Computed values

rev-vdW-DF2 gives adsorbed Br2 on clean NiAl(110) (coverage 1.08 per nm², reacted: split into 2 × Br (on Al and Ni), 1 Br-Br bond opened) a shortest adsorbate–surface Br–Al distance of 2.53 Å.

rev-vdW-DF2 predicts that Al(CH3)3Br on the γ-TiAl(110) surface terminated by Al has a shortest Br-Al distance (adsorbate Br, surface Al) of 2.53 Å, a shortest C-Al distance (adsorbate C, surface Al) of 2.46 Å, a length of the Al–Br bond in the adsorbed state of 2.61 Å and a largest Al-C bond length inside the adsorbate of 2.05 Å.